## CaHfNb₂O₈ in I4̄m2
rSCAN results
volume per atom: 14 Å^3/atom

## cubic perovskite lead(II) titanate
LDA results
threshold energy for strong absorption (10 per micrometer): 2.559 eV
reflectance R at λ = 589 nm: 30.29 %
RI at 589 nm: 3.448
extinction coefficient κ (λ = 589 nm): 0.029
RI at 193 nm: 2.345
extinction coefficient κ (λ = 193 nm): 2.354
experiment: PbTiO3 (P4mm): refractive index = 2.668 (ceramic, at 633 nm)

## Rb2K2MgBi2 in R-3m
PBEsol results
volume per atom: 49 Å^3/atom

## PbTi2SnO6 in Fm-3m, at 8 GPa
LDA+U results
computed lowest direct bandgap: 1.511 eV

## YSc₂In₂N₅ in R3m, ε_[0001] = +1.5%, uniaxial
PBEsol results
conduction-band effective mass: 0.34 m₀

## Cu₄Al in P2₁3, +1% (001) biaxial strain
r2SCAN results
computed energy band gap: 0.0 eV

## C₆H₁₁AuCl₂S₃ in P2₁2₁2₁, ε_[001] = -1%, uniaxial
DD-RSH-CAM results
computed lowest direct bandgap: 6.353 eV

## B2 stannous telluride
PET-MAD-S 1.6 (machine-learned potential) results
formation enthalpy: 0.0 eV/atom
experiment: SnTe (cubic, Fm-3m): formation enthalpy = -0.317 eV/atom

## CoCu₃ in P4/nmm
LDA results
elastic stiffness coefficient c13: 178.1 GPa
elastic stiffness coefficient c33: 252.8 GPa
elastic stiffness coefficient c44: 113.7 GPa
magnetocrystalline anisotropy K per atom (K > 0 for an easy axis): -0.048 meV per atom
magnetocrystalline anisotropy energy density (positive for an easy axis): -0.721 MJ/m³
μ_orb of the most magnetic element: 0.059 μ_B

## InRuGa in Cmcm
SCAN results
mean density of states in a window of roughly ±0.2 eV centred on EF: 0.264 states/eV per atom

## CrAu₃ in Pm3̄m, -1% (001) biaxial strain
TM results
computed energy band gap: 0.0 eV

## ScTaO4 in P21, +4.5% shear strain between [100] and [010]
HSE06 results
computed energy band gap: 4.7 eV

## CsK2MnSe4 in I-42m, spins up-up-down
r2SCAN results
largest atomic spin magnetic moment: 2.346 μ_B
ΔE vs. the calculation with initially parallel spins: -2.031 meV per Mn atom

## VCrB₂ in Amm2
PBEsol results
volume per atom: 8 Å^3/atom

## Mg₂CdZnTe₄ in Cm, ε_[001] = -1.5%, uniaxial
evGW0@r2SCAN results
computed energy band gap: 2.7 eV

## Co₂Cu₂Ni in P1
HSE06 results
mean density of states in a window of roughly ±0.4 eV centred on EF: 0.308 states/eV per atom
spin polarisation near the Fermi level: -33.85 %
largest atomic spin magnetic moment: 1.968 μ_B